Calculated properties

Calculations on a single Rh adatom on Rh(111) with the in-plane lattice expanded by 3% in both directions with DFT-PBEsol (remark: functionals disagree on its spin) yield a distance to the nearest Rh atom (at the easiest hop's saddle) of 2.38 Å, a height above the clean surface's outermost atom (at the easiest hop's saddle) of 1.80 Å, a Bader charge (at the easiest hop's saddle) of 0.00 e and a magnitude of its Hirshfeld spin moment (at the easiest hop's saddle) of 0.00 μB.